the study of a defect (r2SCAN, against HSE06's band edges, with one trapped carrier's self-interaction removed) run on ZnAlAsSe (R3m), point defect Sn_As finished: ΔHf of the defect at EF = E_VBM + Eg/2 in its most favorable growth limit = 1.49 eV
the study of a defect (r2SCAN, against HSE06's band edges, with one trapped carrier's self-interaction removed) run on BeTe (F-43m), Bi on Te's site finished: ΔHf of the defect at EF = E_VBM + Eg/2 in its most favorable growth limit = 1.22 eV
the study of a defect (r2SCAN+rVV10, against HSE06's band edges) run on Ba4In2Te2Se5 (P4/mbm), point defect Ag_In finished: ΔHf of the defect at EF = E_VBM + Eg/2 in its most favorable growth limit = 0.28 eV
the study of a defect (r2SCAN, against HSE06's band edges) run on diamond cubic Si (Fd-3m), Co on Si's site finished: ΔHf of the defect at EF = E_VBM + Eg/2 in its most favorable growth limit = 3.06 eV
the study of a defect (r2SCAN, against HSE06's band edges) run on ordered CdSn0.5Si0.5P2 (I-4), point defect Sb_Sn finished: ΔHf of the defect at EF = E_VBM + Eg/2 in its most favorable growth limit = 1.01 eV, defect formation energy at mid-gap on the lowest-energy site under the most favorable growth conditions = 1.01 eV
the study of a defect (r2SCAN, against HSE06's band edges) run on ordered Ga0.75Al0.25N (Pm), vanadium dopant on a gallium site finished: ΔHf of the defect at EF = E_VBM + Eg/2 in its most favorable growth limit = 1.14 eV
the study of a defect (r2SCAN+rVV10, against HSE06's band edges) run on wurtzite InSb (P63mc), point defect P_i finished: ΔHf of the defect at EF = E_VBM + Eg/2 in its most favorable growth limit = 2.35 eV, interstitial E_f at EF = Eg/2 (elemental chemical potential) = 2.03 eV
the study of a defect (r2SCAN, against HSE06's band edges) run on ordered BeSnAs0.5P1.5 (C2), point defect Li_i finished: ΔHf of the defect at EF = E_VBM + Eg/2 in its most favorable growth limit = 0.91 eV, interstitial E_f at EF = Eg/2 (elemental chemical potential) = -0.18 eV
the study of a defect (r2SCAN, against HSE06's band edges, with one trapped carrier's self-interaction removed) run on Al17O21N3 (P1), point defect Hg_Al finished: ΔHf of the defect at EF = E_VBM + Eg/2 in its most favorable growth limit = 4.60 eV
the study of a defect (r2SCAN, against HSE06's band edges, with one trapped carrier's self-interaction removed) run on HfSi2O6 (C2/c), point defect Al_Si finished: ΔHf of the defect at EF = E_VBM + Eg/2 in its most favorable growth limit = 0.04 eV
the study of a defect (r2SCAN, against HSE06's band edges) run on Cu2ZnIn2S5 (Cm), point defect Ag_In finished: ΔHf of the defect at EF = E_VBM + Eg/2 in its most favorable growth limit = 0.50 eV
the study of a defect (r2SCAN, against HSE06's band edges) run on Ca6Ge2O (P21/c), interstitial Ag finished: ΔHf of the defect at EF = E_VBM + Eg/2 in its most favorable growth limit = 1.83 eV, interstitial E_f at EF = Eg/2 (elemental chemical potential) = 1.11 eV